First-principles data

rock-salt BaO; an optimally tuned hybrid (PBE-based, with a spin-orbit correction); theoretical excess of the least direct gap over the band gap, by the optimally tuned hybrid: 0.00 eV
thallium aluminum oxide TlAlO2 [R32, no. 155], (0001) slab; HSE06, with the vacuum from r²SCAN; ionisation energy by HSE06: 5.47 eV; electron affinity by HSE06: 2.07 eV
Hg3Te2IBr [C2/m, no. 12], Na atom occupying a Hg lattice site; r²SCAN+rVV10, against HSE06's band edges; defect's deepest level, from the nearer band edge: 0.85 eV; dopant acceptor level above the valence-band top: 0.85 eV
PbSbO2Br [I4mm, no. 107]; rev-vdW-DF2; net magnetic moment: 0.00 μB/atom